DFT results

compound; system; functional; vacuum work function [eV]
Ir2In3; (0001)-oriented slab, roughly 11 angstroms thick; HSE06; 4.37